Computed values

Formula, Functional, Cl-Cl distance [Å]
gaseous Cl2, PBE0-D3(BJ), 1.98